First-principles data

a vacancy of Al at the 180° domain wall on (21-30) in wurtzite AlN, an IDB* with a kink every 2½ cells, whose step moves those kinks, charge -3, one defect per 123 Å² of wall / r2SCAN+rVV10 (remark: not checked against measurements; uncorrected for its images' field, which can attract the wall) / overall DW propagation barrier across the defect site (easier direction) 2.279 eV / overall energy barrier for the domain wall to pass the defect, harder direction 2.311 eV
Sr substituting for Hf paired with an O vacancy at the 180° domain wall on (100) in polar orthorhombic (Pca2₁) Hf0.5Zr0.5O2, tetragonal pattern inverted, polar layers in registry, alternating cation planes along c, charge state 0, defect components at fractional (0, 0, 0) and (0.25, -0.25, 0.25) of the non-polar parent, O site with 3-fold coordination, 51 Å² of wall area per defect, wall motion with oxygen crossing the cation plane / HSE06 on r2SCAN+rVV10 geometries (remark: not checked against measurements; the wall slides freely from some places; a well on the path isn't counted) / overall DW propagation barrier across the defect site (easier direction) 1.515 eV / overall energy barrier for the domain wall to pass the defect, harder direction 1.522 eV